Ti$_{2}$ZnN MAX phase; SOGGA; density of states within about 0.4 eV of the Fermi energy: 0.534 states/eV per atom
Ir$_{3}$Au$_{2}$ (space group R$\bar{3}$m); PBEsol; density of states within about 0.4 eV of the Fermi energy: 1.006 states/eV per atom
TaNb2Mo3 (space group Cmmm); r²SCAN; density of states within about 0.4 eV of the Fermi energy: 0.696 states/eV per atom
CVMo (space group P$\bar{3}$m1), (2,2) superlattice; PBEsol; density of states within about 0.4 eV of the Fermi energy: 0.517 states/eV per atom
NbIrSi (space group Pnma); TM; density of states within about 0.4 eV of the Fermi energy: 0.379 states/eV per atom
Rh3Ir (space group I4/mmm); r²SCAN; density of states within about 0.4 eV of the Fermi energy: 1.194 states/eV per atom
MgMnSe$_{2}$ (space group P4/mmm), (1,1) superlattice; PBEsol (remark: not the ground state); density of states within about 0.4 eV of the Fermi energy: 0.289 states/eV per atom; DOS spin polarization near E$_{F}$: -25.04 %; maximum local spin moment: 4.289 Bohr magnetons
Pt$_{2}$Ag (space group P$\bar{3}$m1); rMS-RPBEl; density of states within about 0.4 eV of the Fermi energy: 0.975 states/eV per atom
CoPtNi (space group P$\bar{6}$m2); PBEsol; density of states within about 0.4 eV of the Fermi energy: 1.290 states/eV per atom; DOS spin polarization near E$_{F}$: -70.82 %; maximum local spin moment: 1.882 Bohr magnetons; m$_{L}$ (most magnetic element): 0.045 Bohr magnetons
Ti$_{3}$NbCu$_{2}$ (space group P4/mmm); PBEsol; density of states within about 0.4 eV of the Fermi energy: 1.315 states/eV per atom; stiffness matrix element C11: 149.2 GPa; stiffness matrix element C12: 155.6 GPa; stiffness matrix element C13: 123.6 GPa; stiffness matrix element C33: 146.1 GPa; stiffness matrix element C44: 60.67 GPa
CoNiInSb (space group Pmn2$_{1}$); WC; density of states within about 0.4 eV of the Fermi energy: 0.707 states/eV per atom
Ca$_{2}$Ga$_{4}$SnGe (space group Cmmm); HSE06; density of states within about 0.4 eV of the Fermi energy: 0.339 states/eV per atom
strontium superoxide (space group P2/m); r²SCAN; density of states within about 0.4 eV of the Fermi energy: 1.056 states/eV per atom
BaSrAg$_{4}$Pd$_{2}$ (space group C2/m), (2,2) superlattice; r²SCAN (remark: doubtful: differences from other cells or methods may come from unequal k-meshes, smearings or other settings); density of states within about 0.4 eV of the Fermi energy: 0.338 states/eV per atom
TiPd$_{2}$ (space group I4/mmm); r²SCAN; density of states within about 0.4 eV of the Fermi energy: 0.594 states/eV per atom
Sc$_{3}$CuPt (space group P2/c), (2,2) superlattice; HSE06; density of states within about 0.4 eV of the Fermi energy: 0.531 states/eV per atom
HfLi$_{2}$Ag$_{2}$Hg (space group Cm); r2SCAN+SOC; density of states within about 0.4 eV of the Fermi energy: 0.428 states/eV per atom
NiHgGa (space group P4$_{2}$/mmc); WC (remark: doubtful: the average over energy may be far from the value at the Fermi level itself, and can even change the other way); density of states within about 0.4 eV of the Fermi energy: 0.453 states/eV per atom
YTaN2 (space group P63/mmc); TM; density of states within about 0.4 eV of the Fermi energy: 0.053 states/eV per atom
TaTi (space group Pmmm), (1,1) superlattice; WC; density of states within about 0.4 eV of the Fermi energy: 1.303 states/eV per atom
TiCu5 (space group Cmmm); BEEF-vdW; density of states within about 0.4 eV of the Fermi energy: 0.761 states/eV per atom
Ni2Pd2Si (space group Cmmm), 3 + 3 superlattice; WC; density of states within about 0.4 eV of the Fermi energy: 0.814 states/eV per atom
Zr$_{4}$TaWAu$_{2}$ (space group P4/mmm), (1,1) superlattice; vdW-DF3-opt1; density of states within about 0.4 eV of the Fermi energy: 0.923 states/eV per atom
Ba2PtAu (space group R3m); PBEsol; density of states within about 0.4 eV of the Fermi energy: 0.708 states/eV per atom
MgZnPd$_{6}$Cu$_{4}$ (space group P$\bar{3}$m1), (1,1) superlattice; PBEsol; density of states within about 0.4 eV of the Fermi energy: 0.274 states/eV per atom
Hf2Ni8AgHg (space group P-4m2), 1 + 1 superlattice; SCAN; density of states within about 0.4 eV of the Fermi energy: 0.674 states/eV per atom
CrMoP2 (space group P-3m1), 1 + 1 superlattice; HSEsol; density of states within about 0.4 eV of the Fermi energy: 0.319 states/eV per atom; G$_{Hill}$: 177.0 GPa; modulus of elasticity (Hill average): 427.4 GPa; highest Γ-point phonon frequency of the simulation cell: 476.9 cm⁻¹; Voigt-Reuss-Hill Poisson ratio ν$_{VRH}$: 0.208; longitudinal sound speed in the polycrystalline material: 8.375 km s⁻¹
CuPtAl$_{3}$ (space group P2/m), (1,1) superlattice; HISS; density of states within about 0.4 eV of the Fermi energy: 0.152 states/eV per atom
VWB$_{4}$ (space group Pmma), (2,2) superlattice; r²SCAN; density of states within about 0.4 eV of the Fermi energy: 0.427 states/eV per atom
La$_{2}$NiCuAs$_{2}$ (space group P$\bar{6}$m2); TM; density of states within about 0.4 eV of the Fermi energy: 0.648 states/eV per atom
Hf4ZrTiN2 (space group Cmmm), 2 + 2 superlattice; OFR2; density of states within about 0.4 eV of the Fermi energy: 0.595 states/eV per atom
CoNiGa$_{2}$ (space group P4/mmm), (3,3) superlattice; WC; density of states within about 0.4 eV of the Fermi energy: 0.527 states/eV per atom; DOS spin polarization near E$_{F}$: 3.82 %; maximum local spin moment: 0.306 Bohr magnetons